Calculated properties

DFT-PBEsol gives CrNbS4 (chromium niobium sulfide) (#187) (remark: doubtful) a density of states within about 0.2 eV of the Fermi level of 0.484 states/eV per atom.